Calculated properties

[r2SCAN+rVV10] FeGa2Ge in P42/mnm: largest local moment = 1.09 μ_B, μ0M = 0.18 T, magnitude of the spin polarization at the Fermi level = 84 %, energy of the lowest non-ferromagnetic order relative to the ferromagnetic state = 20 meV per magnetic atom